DFT results

With transition-state theory on optB88-vdW//r2SCAN+rVV10, we obtain for the reaction C2H5O* + H2O → EtOH + OH* at a full inhibitor layer of ethanol (bound by EtOH + OH* → C2H5O* + H2O; 3.4 per nm²) on amorphous SiO2 with 4.1 OH per nm² (1.45 nm² cell, gas at 10 Pa) (remark: r2SCAN+rVV10 missed its lab check on layers' densities and losses; one patch of a glass that a learned potential made; the slab has a lower form) a −kB d ln k_des/d(1/T) of the gaseous product at 250 °C of 0.61 eV and a log10 of the desorption rate constant of the gaseous product in s⁻¹ at 250 °C of 10.4.

Calculations on the aqueous cleavage of the Si-H bond of Si(OSiH3)(SiH3)(OH)-H (a cluster model of silicon with oxygen) by OH⁻ (3 further explicit waters, etchant at 1 mol/L, associative path) with PBE0-D3(BJ)/SMD//B3LYP-D4 (remark: this method missed its lab check; in ωB97M-V/SMD it lies below a neighboring minimum, so is no barrier from that side) yield a relative Gibbs energy of the third transition state (hydrogen transfer, 25 °C, separated reactants = 0) of 3.8 kJ/mol.